Computed values

Crystal	System	Method	Remark	Shortest N–H bond length [Å]	d_max(N–H) [Å]	N–O bond length [Å]	N–Hf bond length [Å]	r(H···F) as hydrogen-bond donor [Å]
aminated monoclinic HfO2(001), with 3.8 bridging NH2 and 3.8 bridging OH per nm²	surface N atom (bonded to 2 H, O and Hf; donating an H bond to F; 0.2 Å above the adsorbate-free surface's top heavy atom) beside reacted ClF3 (split into ClF (with no bond to the surface) and 2 × F (on Hf)), coverage 0.95 per nm²	r2SCAN+rVV10	the surface is metastable, as it has a lower form; other products may be lower	1.02	1.03	1.45	2.31	1.85